With r²SCAN, we obtain for KAsO3 [P-1] an energy offset between the first and second valence bands of 0.00 eV.
With r²SCAN, we obtain for orthorhombic Y3RhSi3 [Pnma] a nearest-neighbour bond length d(Rh–Si) of 2.48 Å, a NN Si–Si separation of 2.52 Å and a nearest-neighbour bond length d(Y–Si) of 2.84 Å.
With r²SCAN, we obtain for 99Ru Mössbauer spectroscopy of rhombohedral Yb6RuO12 [R-3] a ruthenium isomer shift referenced to metallic ruthenium of 0.04 mm/s, a Ru quadrupole coupling constant of 0.36 mm/s, a principal EFG component V_zz at the Ru site of 4.71 ×10²¹ V/m² and a Ru quadrupolar asymmetry parameter η_Q of 0.00.
With r²SCAN, we obtain for Pb4CmF11 [R3m] a number of electrons in occupied 6s states per Pb atom of 1.9, an occupied Pb 6s band centre relative to the VBM of -4.53 eV, a number of electrons in occupied 6p states per Pb atom of 0.7, an occupied Pb 6p band centre relative to the VBM of -3.58 eV, a Cm 6d electron count per atom (filled states) of 0.9 and an occupied Cm 6d band center relative to the VBM of -3.83 eV.
Calculations on orthorhombic PtZn2 [Pnma] with r²SCAN yield an atomic volume of 14.2 Å³/atom.
With r2SCAN+rVV10, we obtain for hexagonal Y6RhAs2 [P-62m] a number of electrons in occupied 4d states per Y atom of 2.0, a mean energy of the filled yttrium 4d states measured from the Fermi level of -1.99 eV, a number of electrons in occupied 4d states per Rh atom of 8.3, a mean energy of the filled rhodium 4d states measured from the Fermi level of -2.74 eV, a number of electrons in occupied 4s states per As atom of 1.5 and a mean energy of the filled arsenic 4s states measured from the Fermi level of -11.30 eV.
With r²SCAN, we obtain for tetragonal Sc3PdAu2 [P4/mmm] a mean Sc Bader volume of 11.0 Å³, a mean Pd Bader volume of 25.3 Å³ and a mean Au Bader volume of 27.5 Å³.
Calculations on monoclinic MoPt4Cu [C2/m] with r²SCAN yield an Im ε_inter at ħω = 0.5 eV of 112, an Im ε_inter at ħω = 0.75 eV of 79, an Im ε_inter at ħω = 1 eV of 59, an Im ε_inter at ħω = 1.25 eV of 53, an Im ε_inter at ħω = 1.5 eV of 45 and an Im ε_inter at ħω = 2 eV of 37.
With r2SCAN+rVV10 shifted to the HSE06 gap, we obtain for C2H6Br2S [P21/c] a RI (long-wavelength limit) of 2.02, an electronic dielectric constant of 4.09, a refractive index at a wavelength of 589 nm of 2.15, a birefringence in the long-wavelength limit of 0.461, a Δn at 589 nm of 0.604 and a V-number of 9.5.
Calculations on monoclinic CuFeAu2O6 [C2/c] with r2SCAN+U yield a formation enthalpy of -0.62 eV/atom.
With r2SCAN+rVV10 shifted to the HSE06 gap, we obtain for Ca3SbTe [Cmce] a RI (long-wavelength limit) of 3.14, an electronic dielectric constant of 9.87, a refractive index at a wavelength of 589 nm of 3.05, a birefringence in the long-wavelength limit of 0.097, a Δn at 589 nm of 0.385 and a direct absorption onset at α = 1 μm⁻¹ of 0.90 eV.
Calculations on orthorhombic LaClF2 [Cmcm] with r²SCAN yield a hole effective mass along c of 1.1 m₀ and a hole effective mass along [010] of 20 m₀.
Calculations on tetragonal LaIn2Ge [P4/mmm] with r²SCAN yield an unscreened Drude plasma frequency ħω_p of 6.16 eV, a lowest of the three principal unscreened plasma energies of 6.07 eV, an energy of the lowest-lying plasmon of 12.88 eV, a −ε_1/ε_2 at 633 nm of 0.79, a total solar absorptance of an opaque surface of 27 % and a visible light transmittance of a 10 nm film of 22 %.
Calculations on trigonal ordered ZnSe0.2S0.8 [P3m1] with r²SCAN yield an elastic stiffness constant C11 of 123 GPa, an elastic stiffness constant C12 of 56.2 GPa, an elastic stiffness constant C13 of 42.9 GPa, an elastic stiffness constant C33 of 146 GPa, an elastic stiffness constant C44 of 28.3 GPa and an elastic stiffness constant C14 of -0.3 GPa.
With r²SCAN, we obtain for tetragonal ThOTe [P4/nmm] a rigidity modulus of 29.0 GPa, an E of 68.2 GPa, a Poisson ratio (ν) of 0.18, a ρ of 8.52 g/cm3, a bulk modulus of elasticity of 16.2 GPa and a universal anisotropy factor A_U of 7.1. Experiment gives it a density of 9.72 g/cm³ (PbFCl type, X-ray density, X-ray diffraction).
Calculations on monoclinic SrNiCo2F8 [P2/m] with r2SCAN+U yield a pressure derivative of the band gap of -13.2 meV/GPa, a calculated dE_g/d ln V of 0.82 eV, a calculated derivative of the smallest direct gap with respect to ln V of 0.81 eV, a d ln μ/d ln V of the magnetic moment μ of 0.02 and a bulk modulus of elasticity of 62.0 GPa.
Calculations on SnBr2 [P63/m] with r2SCAN+rVV10 yield a formation enthalpy of -0.83 eV/atom. Experimentally, SnBr2 (Pnma) has a formation enthalpy of -63.6 kcal/mol (single crystal, 298 K).
With r²SCAN, we obtain for tetragonal BaPd4Sn2 [I4/mcm] a DOS at E_F of 0.42 per eV per atom.
Calculations on Sc4CoAg3 [P4/mmm] with r²SCAN yield a magnetic moment per atom of 0.09 μB/atom.
Calculations on rhombohedral Mg4Au3 [R-3m] with r²SCAN yield an Im ε_inter at ħω = 0.5 eV of 38, an Im ε_inter at ħω = 0.75 eV of 47, an Im ε_inter at ħω = 1 eV of 53, an Im ε_inter at ħω = 1.25 eV of 51, an Im ε_inter at ħω = 1.5 eV of 33 and an Im ε_inter at ħω = 2 eV of 19.
With r²SCAN, we obtain for tetragonal La5Ge2Sb [I4/mcm] a DOS at E_F of 0.77 per eV per atom.
With r2SCAN shifted to the HSE06 gap, we obtain for trigonal NaIrIO6 [P312] a calculated absorption onset energy minus bandgap of 0.08 eV, a direct absorption onset at α = 10 μm⁻¹ of 1.70 eV and a maximum theoretical PV efficiency for a 0.5-micrometer-thick absorber (direct absorption only) of 24.9 %.
Calculations on Mg2ZrO4 [C2/m] with r²SCAN yield an effective mass of electrons along the crystallographic b axis of 0.53 m₀, an electron m* at 36° relative to the a axis of 1.2 m₀ and an electron effective mass m_e* at 36° from the (001) normal of 2.4 m₀.
Calculations on monoclinic La3Ag4Si2 [C2/m] with r²SCAN yield a number of electrons in occupied 5d states per La atom of 2.1, a mean energy of the filled lanthanum 5d states measured from the Fermi level of -2.36 eV, a number of electrons in occupied 4f states per La atom of 0.2, a mean energy of the filled lanthanum 4f states measured from the Fermi level of -1.71 eV, a number of electrons in occupied 4d states per Ag atom of 9.7 and a mean energy of the filled silver 4d states measured from the Fermi level of -5.27 eV.
Calculations on monoclinic V2Ir3Pt3 [Pm] with r²SCAN yield an elastic stiffness constant C44 of 112 GPa, an elastic stiffness constant C55 of 153 GPa, an elastic stiffness constant C66 of 105 GPa, an elastic stiffness constant C15 of 2.9 GPa, an elastic stiffness constant C25 of -0.8 GPa and an elastic stiffness constant C35 of 2.1 GPa.
Calculations on orthorhombic BaB2O4 [Pbcn] with r²SCAN yield an effective mass of electrons of 0.54 m₀.
With r²SCAN, we obtain for rhombohedral Na4GaIr3S8 [R-3m] a m_h (∥ ab) of 1.2 m₀ and a hole effective mass along c of 1.9 m₀.
Calculations on orthorhombic La8RuRh3 [C222] with r²SCAN yield a mean Bader charge on lanthanum atoms of 0.91 e, a mean Bader charge on ruthenium atoms of -1.82 e and a mean Bader charge on rhodium atoms of -1.83 e.
With r²SCAN, we obtain for tetragonal YZrAs2 [P4/mmm] an Im ε_inter at ħω = 0.5 eV of 8.0, an Im ε_inter at ħω = 0.75 eV of 5.6, an Im ε_inter at ħω = 1 eV of 6.8, an Im ε_inter at ħω = 1.25 eV of 8.0, an Im ε_inter at ħω = 1.5 eV of 8.5 and an Im ε_inter at ħω = 2 eV of 8.1.
With r²SCAN, we obtain for orthorhombic Y6Ni2Au [Immm] a N(E_F) with SOC of 1.00 per eV per atom.
With r2SCAN+rVV10, we obtain for Bi2Se3 [R-3c] a mean Bader charge on bismuth atoms of 1.20 e and a mean Bader charge on selenium atoms of -0.80 e.
With r²SCAN, we obtain for orthorhombic BaAu5Ga2 [Immm] a mean Ba Bader volume of 25.3 Å³, a mean Au Bader volume of 23.2 Å³ and a mean Ga Bader volume of 14.4 Å³.